Calculated properties

With PET-OMAD-S (machine-learned potential), we obtain for monoclinic SnGe [C2/m, monoclinic] a softest optical mode frequency at q = 0 (negative if unstable) of 48.34 cm-1.

With r2SCAN, we obtain for KLaRu2O6 [Amm2] (+3.6% biaxial strain in the (001) plane) a softest optical mode frequency at q = 0 (negative if unstable) of 96.27 cm-1.

Calculations on tetragonal Al₃CdNi₁₂ [P4/mmm, tetragonal] with PET-OMat-S (machine-learned potential) yield a softest optical mode frequency at q = 0 (negative if unstable) of 78.82 cm-1.

With PBE+D3, we obtain for trigonal Te [P3121] (at 8 GPa) (remark: doubtful: it relaxed to a cell whose proportions differ from the given one's by over 8%) a softest optical mode frequency at q = 0 (negative if unstable) of 76.53 cm-1.

With MACE-MPA-0 (machine-learned potential), we obtain for trigonal Zr₂HfPb₃S₉ [P3m1, trigonal] a softest optical mode frequency at q = 0 (negative if unstable) of -74.29 cm-1.

With r2SCAN, we obtain for β-PbF₂ a softest optical mode frequency at q = 0 (negative if unstable) of 114.6 cm-1.

Calculations on orthorhombic Al₃Cu₂Co [Fmm2, orthorhombic] with SevenNet-l3i5 (machine-learned potential) yield a softest optical mode frequency at q = 0 (negative if unstable) of 49.05 cm-1.

With PET-OMAD-S (machine-learned potential), we obtain for a nanosheet of NbSe₂ (on the lattice of NbS2) a softest optical mode frequency at q = 0 (negative if unstable) of 131.3 cm-1.

With PET-OMat-S (machine-learned potential), we obtain for cubic Ag₂O (-1.5% biaxial strain in the (001) plane, other dimensions held) a softest optical mode frequency at q = 0 (negative if unstable) of 24.29 cm-1.

Calculations on hcp Li with PET-OMat-S (machine-learned potential) yield a softest optical mode frequency at q = 0 (negative if unstable) of 122.6 cm-1.

Calculations on zinc-blende AlAs [F-43m] (-1.5% biaxial strain in the (001) plane) with PBE yield a softest optical mode frequency at q = 0 (negative if unstable) of 351.2 cm-1, an average electronic part of the relative permittivity of 9.453 and a n_∞ (orientational average) of 3.075. Experiment gives unstrained AlAs (F-43m) a refractive index of 3.18 (near band-gap wavelength). Experiment gives unstrained AlAs (sphalerite, F-43m) an electronic permittivity of 8.16 (extrapolated to high frequency).

Calculations on a nanosheet of BiSbTe₃ with PET-MAD-S 1.6 (machine-learned potential) yield a softest optical mode frequency at q = 0 (negative if unstable) of 40.16 cm-1.